Simulation summary

* LaPdPb2 (P4/mmm): LDA (remark: doubtful: the cell and its end members may not have kept one structure) alloy formation enthalpy from the Pm$\bar{3}$m parent compounds LaPb$_{3}$ and LaPd$_{3}$ 161.0 meV per atom